{"formula": "non-crystalline InGaZnO4", "case": "O atom (bonded to 2 In and 2 Zn; 3.33 Å from the defect) at an O vacancy (charge 0; the missing O was bonded to 1 In, 1 Ga and 1 Zn; nearest metals In at 1.6 Å, Ga at 1.7 Å, Zn at 2.2 Å, Zn at 3.0 Å and Ga at 3.6 Å)", "xc": "r2SCAN", "remark": "not checked against measurements; a learned potential made the glass; with the core hole its sign may differ", "initial-state O 1s binding-energy shift (relative to its element's mean in the defect-free film) [eV]": 0.49, "initial-state O 1s binding-energy shift (relative to the same atom without the defect) [eV]": 0.05}
{"formula": "clean (110) surface of molybdenum", "case": "reaction Mo(cht)(CO)3 → Mo(cht)(CO)2* + CO* (Mo(cht)(CO)3 = tricarbonyl(cycloheptatriene)molybdenum) at a full inhibitor layer of butanethiol (bound by BuSH → C4H9S* + ½ H2; 5.9 per nm²), in-plane cell area 1.54 nm², pressure of the gas 10 Pa", "xc": "transition-state theory on optB88-vdW//r²SCAN+rVV10", "remark": "not checked against measurements; from a constrained structure, not a true saddle; the final products' energy is unknown; the inhibitors move aside, over an unknown barrier; the top may be a constrained point on the way into the layer; with estimated vibrations", "log10 of the net rate per site in s⁻¹, ignoring competing reactions (150 °C)": -72.6, "log10 of the net rate per site in s⁻¹, ignoring competing reactions (250 °C)": -59.6, "log10 of the net rate per site in s⁻¹, ignoring competing reactions (350 °C)": -50.7}
{"formula": "ferroelectric orthorhombic HfO2", "case": "Mo_Hf", "xc": "r2SCAN", "Bader charge of the Mo atom (defect charge -4) [e]": 0.85}
{"formula": "α-cristobalite SiO2(101) with 4.9 single silanols per nm²", "case": "Al atom (bonded to 3 N, and to O of the surface) of intact adsorbed Al(NMe2)3, coverage 0.61 per nm²", "xc": "PBEsol ΔSCF on r²SCAN+rVV10 geometries", "remark": "not checked against measurements; at best metastable, as a reacted form is lower", "core-level Al 2p3/2 binding-energy shift (relative to Al bonded to 3 N in gaseous Al(NMe2)3) [eV]": 0.46}